First-principles data

Q: What does hybrid DFT (HSE06) give for a F–Mn defect pair (F_{i}–Mn_{Ga}) in wurtzite gallium nitride (charge +1, spin 1, about Cs symmetry, nucleus: Ga with 4 N at 1.93 to 2.02 Å, 3.23 Å from the atom with the most spin) (remark: may be spin-contaminated; the isotropic part lacks core polarization)?
A: The isotropic hf interaction constant a of ⁶⁹Ga is 30.7 MHz and the ⁶⁹Ga anisotropic hyperfine parameter b (A∥ = a + 2b) is 2.02 MHz.

Q: What does LAK on r²SCAN geometries give for an O atom (bonded to 3 In and 1 Ga; to 3 In without the defect; 2.47 Å from the defect) at an O vacancy with one H 2.6 Å away (charge -1; as H on metal; the missing O was bonded to 3 In; the metals nearest to the vacant site are In at 1.6 Å, In at 2.2 Å, In at 2.5 Å, In at 2.8 Å and Ga at 3.0 Å) in amorphous In-Ga mixed oxide with a molar In-to-Ga ratio of 3:1 (remark: such values missed their lab check; a learned potential made the glass; it may ionize in a larger cell; metals trap two of the electrons, and in HSE06 such forms are almost never as stable as charge +1)?
A: The oxygen-17 quadrupolar coupling C_Q is 2.35 MHz.

Q: What does r²SCAN+rVV10 give for the reaction O-H* + AsCl3 → O-AsCl2* + HCl (first ligand exchange) on hydroxylated m-HfO2(-111) slab carrying 2.3 terminal OH and 2.3 bridging OH groups per square nanometre (periodic cell with a 1.31 nm² cross section) (remark: not checked against measurements; includes a rearrangement of the surface; the reference surface relaxed to a lower form; the surface rearranged as it relaxed)?
A: The adsorption energy E_ads of the reactant (negative = exothermic) is -1.38 eV.

Q: What does transition-state theory on r²SCAN+rVV10 with PBEsol's prefactor give for one Pt adatom at the triangular-microfaceted B step of the Hf(0001) surface (remark: this method missed its lab check on barriers; the slab's magnetism may be an artefact)?
A: The hop frequency per pathway along the bottom of the step at 25 °C is 3.9e+07 s⁻¹, the hop frequency per pathway along the bottom of the step at 100 °C is 3.1e+08 s⁻¹, the hop frequency per pathway along the bottom of the step at 250 °C is 3.4e+09 s⁻¹ and the hop frequency per pathway along the bottom of the step at 400 °C is 1.3e+10 s⁻¹.